cubic ZrRuIrGa (100) (space group F4̄3m), a half layer of RuIr termination above ZrGa / DFT (r2SCAN) / average surface stress (f_xx + f_yy)/2 (positive in tension): 3.1 N/m
monoclinic Ba₂BiCu₂S₅ (010) (space group C2/m), Ba₂BiCu₂S₅ termination above Ba₂BiCu₂S₅ / DFT (r2SCAN) / average surface stress (f_xx + f_yy)/2 (positive in tension): 0.6 N/m
tetragonal Co₂ZnGa (101) (space group I4/mmm), a half layer of Zn termination above Co / DFT (r2SCAN) / average surface stress (f_xx + f_yy)/2 (positive in tension): 0.5 N/m
Lu5Ru2O12 (space group C2/m), (001) surface, ending in half a plane of Ru over 2 O / DFT (r2SCAN) / average surface stress (f_xx + f_yy)/2 (positive in tension): 2.2 N/m
TmTaO4 (space group P2/c), (010) surface, ending in 2 O over Tm / DFT (r2SCAN) (remark: 4f levels left out) / average surface stress (f_xx + f_yy)/2 (positive in tension): 1.6 N/m
zinc-blende copper(I) chloride (110), a half layer of CuCl termination above CuCl / DFT (r2SCAN) / average surface stress (f_xx + f_yy)/2 (positive in tension): 0.3 N/m
orthorhombic Sr₂IrSi₃ (001) (space group Fmmm), a half layer of Sr termination above 2 Si / DFT (r2SCAN) / average surface stress (f_xx + f_yy)/2 (positive in tension): -0.9 N/m
hexagonal LiHg₃ (101̄1) (space group P6₃/mmc), LiHg termination above 2 Hg / DFT (r2SCAN) / average surface stress (f_xx + f_yy)/2 (positive in tension): 0.7 N/m